DFT results

With r2SCAN-D4//ωB97X-D3(BJ), we obtain for the gas-phase dissociation MgCl(SMe) → MgCl + SMe (remark: not checked against measurements) a ΔE_diss(0 K) of 3.01 eV.
With ωB97M-V//ωB97X-D3(BJ), we obtain for the gas-phase dissociative ionization e⁻ + Ir(MeCp)(C2H4) → Ir(C2H4)⁺ + MeCp + 2 e⁻ (remark: not checked against measurements) a thermodynamic threshold (T = 0 K) of 11.34 eV.
Calculations on gaseous Rh(C2H4)2⁺ (singlet, cation of: bis(ethylene)rhodium) with ωB97X-D3(BJ) (remark: a ground state's spin is unsure) yield a Hirshfeld charge of the rhodium atom of 0.58 e and a Hirshfeld charge on each ethylene ligand of 0.21 e.
Calculations on the band of the Hf-F stretch of F bonded to Hf (6 modes per cell) on fluorinated monoclinic HfO2(-111), with 18.3 F per nm² (slab model with a cell area of 1.3 nm²) with r2SCAN+rVV10 (remark: such values missed their lab check in r2SCAN+rVV10) yield a minimum harmonic wavenumber among the band's modes of 645 cm-1, a highest harmonic frequency in the band of 677 cm-1, a harmonic wavenumber ν̃ probed by a surface-normal electric field of 677 cm-1 and a harmonic IR band position for light polarized parallel to the surface of 646 cm-1.
With PBEsol + Boltzmann transport with a constant mean free path, we obtain for the Al-W compound Al5W (space group P6_322, hexagonal) (relaxed using the r2SCAN functional) (remark: the same calculation in r2SCAN missed its lab check) an apparent carrier conc. n_Hall at 295 K (from magnitude of avg. R_H) of 1.68 ×10²² cm⁻³ and a Hall mobility at 295 K divided by the mean free path in nm of 1.50 cm2/V·s.
With ωB97M-V//ωB97X-D3(BJ), we obtain for the reaction ScCl2(SH)(g) → ScCl2(g) + SH(g) (remark: not checked against measurements; unsure, as CCSD(T) disagrees) a ΔE_diss(0 K) of 3.87 eV.
Calculations on a vacancy of W beside an adatom of H in free-standing monolayer 2H-WS2 with HSE06 (remark: a lower bound, as the guest's own compounds aren't counted; not checked against measurements) yield a ΔE_f, neutral charge state, W-rich, H supplied by H2 gas of 6.88 eV and a ΔE_f, neutral charge state, S-rich, H supplied by H2 gas of 4.13 eV.
Calculations on dissociative electron ionisation of an isolated PBr2 molecule into PBr⁺, atomic bromine and 2 outgoing electrons with ωB97M-V//ωB97X-D3(BJ) (remark: not checked against measurements) yield a thermodynamic threshold (T = 0 K) of 11.52 eV.
Calculations on SiGe (F-43m) with Bi on 0.926% of the Ge sites (2.2×10²⁰ cm⁻³) (ordered alloy, periodic array of neutral dopants, at the undoped r2SCAN lattice, no spin-orbit coupling) with TASK on r2SCAN geometries (remark: not checked against measurements) yield an electron Fermi energy (E_F − E_c) from the unperturbed host band structure at the same carrier concentration of 0.104 eV and a rigid-band density of states at the Fermi level of the undoped host at the same electron concentration of 3.1e+21 per eV per cm³.
With binary-encounter-Bethe (BEB) theory on Hartree-Fock orbitals with an ωB97M-V threshold, we obtain for gaseous La(CF3)2 (name: bis(trifluoromethyl)lanthanum) (remark: not checked against measurements; Hartree-Fock's electronic state may differ from DFT's) a total electron-impact ionization cross section Q_ion(50 eV) of 11.4 Å², a total electron-impact ionization cross section Q_ion(70 eV) of 13.0 Å², a total electron-impact ionization cross section Q_ion(100 eV) of 13.6 Å², a total electron-impact ionization cross section Q_ion(200 eV) of 12.1 Å², a total electron-impact ionization cross section Q_ion(500 eV) of 7.83 Å² and a total electron-impact ionization cross section Q_ion(1000 eV) of 4.96 Å².
Calculations on the (11-20) prismatic stacking fault in GaAs (gallium arsenide) (space group P6_3mc, hexagonal) (fault vector 1/2[1-101]) with LDA on r2SCAN geometries (remark: not checked against measurements) yield a fault energy per unit area of 447 mJ/m².
With r2SCAN+rVV10, we obtain for Pca2₁ HfO2 with 6.25% Ce on the cation sites ((001) thin film under +3% epitaxial strain, equal biaxial, one Hf30Ce2O64 SQS supercell, single-domain, Cartesian 1 along the longest lattice vector of the polar cell, 3 along +P with fluorite as the zero of polarization) (remark: not checked against measurements) an effective piezoelectric coefficient d33,f of a clamped film along the film normal of -7.84 pm/V.
With r2SCAN+SOC + Boltzmann transport with a constant mean free path, we obtain for low-temperature LaIr2Si2 (relaxed using the r2SCAN functional) (remark: the same calculation in r2SCAN missed its lab check; so anisotropic that a polycrystal's value can lie far from the mean) an apparent carrier conc. n_Hall at 295 K (from magnitude of avg. R_H) of 2.08 ×10²² cm⁻³ and a Hall mobility at 295 K divided by the mean free path in nm of 1.57 cm2/V·s.
With r2SCAN, we obtain for an O atom (bonded to 1 In, 1 Ga and 1 Zn; 2.95 Å from the defect) at interstitial H (charge -1; as H on metal; nearest metals Zn at 1.6 Å, Zn at 1.8 Å, Ga at 2.8 Å, Ga at 3.0 Å and In at 3.1 Å) in melt-quenched amorphous InGaZnO4 (quench rate 3 K/ps) (remark: such values missed their lab check; a learned potential made the glass; usually not the lowest form at this charge) a nuclear quadrupole coupling constant C_Q of ¹⁷O of 3.24 MHz and an electric field gradient asymmetry parameter of 0.64.
Calculations on MoSi2-type Ti2Zn (relaxed using the r2SCAN functional) with LAK + Boltzmann transport with a constant mean free path (remark: the same calculation in r2SCAN missed its lab check) yield an initial slope dρ_H/dB of the ordinary Hall resistivity for B ∥ a at 295 K (negative if electron-like) of -0.649 ×10⁻¹⁰ m³/C, a R_H (ordinary, B → 0, B ∥ c, T = 295 K, negative if electron-like) of -0.726 ×10⁻¹⁰ m³/C and a direction-averaged ordinary low-field Hall coefficient R_H at 295 K (negative for electrons) of -0.675 ×10⁻¹⁰ m³/C.
With RPBE//rev-vdW-DF2, we obtain for W(N(CH3)2) on the W(110) surface (remark: the same calculation in rev-vdW-DF2 missed its lab check) a ΔE_form (ref. W(s), CH4(g), NH3(g), H2(g)) of 3.03 eV.
Calculations on the gas-phase ion-pair formation e⁻ + AlMe2(NSi2H6) → AlMe2⁺ + NSi2H6⁻ + e⁻ with B2GP-PLYP-D3(BJ)//ωB97X-D3(BJ) (remark: not checked against measurements) yield a thermodynamic threshold (T = 0 K) of 8.19 eV.
Calculations on initially bare α-quartz SiO2(0001), closed by siloxane bridges, after adsorbing 4.9 HCl per nm² (1.44 nm² cell) with HSE06//r2SCAN+rVV10 (remark: a rebuilt layer, which a real surface needn't reach) yield a valence-band maximum (VBM) of the upper half-slab on the absolute vacuum scale of -8.90 eV and a lowest unoccupied state in the upper half of the slab, referenced to the vacuum level of -1.32 eV.
Calculations on the reaction Ni* + pyridine(g) → Ni(py)* (py = pyridine) at a top Ni atom (originally bonded to 5 Cl) on (10-14)-oriented NiCl2 surface (in-plane supercell area: 1.44 nm2) with rev-vdW-DF2//r2SCAN+rVV10 (remark: not checked against measurements) yield a ΔE_rxn for the ligand-uptake step of -1.30 eV.
With optB88-vdW//rev-vdW-DF2, we obtain for the reaction Ru(cod)* + O* → Ru* + cyclo[CH(O)CH2CH2CHCHCH2CH2CH]* on Ru(0001) (cod: 1,5-cyclooctadiene) (remark: this method puts whole depositions too far uphill) a Δ_rE for separately adsorbed species of 1.04 eV.
With r2SCAN, we obtain for the point defect As_i in diamond cubic Si (space group Fd-3m, cubic) (ground-state configuration in each charge state) a relaxation volume (charge state +1, electron reservoir at the VBM) of 23.5 Å³, an Ω_rel for q = +1 with E_F at the conduction-band minimum of 20.7 Å³, a lowest (most negative or least positive) strain derivative of the formation energy among defect orientations, (001) biaxial tension, charge state +1, Fermi level at the valence band maximum of -240 meV/%, a max. slope of formation energy vs. (001) biaxial tensile strain across orientational variants of the defect, q = +1, E_F = VBM of -61 meV/%, a strain derivative of the defect formation energy for uniaxial stress along [110] (tensile strain positive), charge state +1, E_F at the VBM, minimum over defect orientations of -122 meV/% and a formation energy change per unit tensile strain under [110] uniaxial stress, highest value over orientations, q = +1, E_F at the valence band maximum of -25 meV/%.
Calculations on the gas-phase dissociative electron attachment e⁻ + HfH(NMe2)3 → HfH(NMe2)2 + NMe2⁻ with B2GP-PLYP-D3(BJ)//ωB97X-D3(BJ) (remark: not checked against measurements) yield a thermodynamic threshold (T = 0 K) of 3.93 eV.
Calculations on the gas-phase dissociative electron attachment e⁻ + Hnacnac → CH3NHC(CH2)CHC(CH3)NCH3 + H⁻ (parent molecule: N,N'-dimethyl-2,4-pentanediimine (enamine)) with ωB97M-V//ωB97X-D3(BJ) (remark: not checked against measurements) yield a thermodynamic threshold (T = 0 K) of 2.96 eV.
Calculations on a Zn atom (bonded to 5 O; to 6 O without the defect; 3.80 Å from the defect) at an O vacancy (charge 0; the missing O was bonded to 4 In; nearest metals In at 1.7 Å, In at 1.9 Å, In at 2.4 Å, In at 2.7 Å and In at 3.5 Å) in amorphous In-Ga-Zn oxide (In:Ga:Zn = 4:1:1) with r2SCAN (remark: not checked against measurements; a learned potential made the glass; with the core hole its sign may differ) yield an initial-state ΔBE(Zn 1s) vs. the Zn mean in the defect-free film of -0.07 eV and a change in the atom's initial-state Zn 1s binding energy on introducing the defect of 0.21 eV.
Calculations on Sn substitutional at the Mo site of freestanding single-layer 2H-MoSe2 with HSE06 (remark: not checked against measurements) yield a formation energy when neutral (from α-Sn and bcc Mo) of 4.67 eV.
Calculations on BaPdAs2 (barium palladium arsenide) (space group Cmcm, orthorhombic) (r²SCAN meta-GGA geometry, axes labelled b, a, c from longest to shortest) with r2SCAN + Boltzmann transport with a constant mean free path (remark: this method missed its lab check; may not be converged; so anisotropic that a polycrystal's value can lie far from the mean) yield an apparent carrier conc. n_Hall at 295 K (from magnitude of avg. R_H) of 1.73 ×10²² cm⁻³ and a Hall mobility at 295 K divided by the mean free path in nm of 1.53 cm2/V·s.
With ωB97M-V//PBE0-D3(BJ), we obtain for the gas-phase reaction SnH3(NH2) → SnH3 + NH2 (remark: not checked against measurements) an enthalpy of bond dissociation at 298 K of 308.7 kJ mol⁻¹, a reaction Gibbs energy, Δ_rG, at T = 298 K and p = 1 bar of 266 kJ mol⁻¹, a reaction Gibbs energy, Δ_rG, at T = 500 K and p = 1 bar of 236 kJ mol⁻¹ and a reaction Gibbs energy, Δ_rG, at T = 700 K and p = 1 bar of 207 kJ mol⁻¹.
Calculations on the reaction Mg* + 2 Cl* + THF(g) → Mg vacancy + MgCl2(THF)(g) at a top Mg atom (originally bonded to 5 Cl) on (10-14)-oriented MgCl2 surface (in-plane supercell area: 1.56 nm2) with rev-vdW-DF2//r2SCAN+rVV10 (remark: not checked against measurements) yield an energy of the overall reaction per atom removed of 1.84 eV.
Calculations on the reaction In(acac)2* + F* + Sn(acac)2(g) → In(acac)3* + SnF(acac)(g) at a top In atom (originally bonded to 6 F) on (01-12)-oriented InF3 surface (in-plane supercell area: 1.17 nm2) with rev-vdW-DF2//r2SCAN+rVV10 (remark: not checked against measurements; a state may be metastable; crowded by its periodic images) yield a ΔE_rxn for the ligand-uptake step of 0.78 eV.
With HISS, we obtain for interstitial H atom in the vicinity of the a-SiO2/a-InGaZnO4 interface (z = 5.7 Å into a-SiO2 (z = 0 at interface 1), nearest bonded atoms 1 O at q = +1 and 1 Si at q = -1) (remark: one site in one model; shallow levels aren't counted; its depth differs with its charge) a stable charge state across the a-InGaZnO4 band gap of 1 e.
With r2SCAN, we obtain for V_O in a-In-Ga-Zn-O (In:Ga:Zn = 1:3:6) (mean value for oxygen sites that each bond to 3 gallium atoms) (remark: a learned potential made the glass; not checked against measurements) a ΔE relative to the O-site average, q = +2 of 0.03 eV.
Calculations on the point defect Ru_i in ferroelectric orthorhombic ZrO2 with DD-RSH-CAM (remark: a lower state may be missing; this method missed its lab check on levels) yield a FWHM at 300 K of the luminescence from electron capture by a centre of charge +3 of 0.65 eV.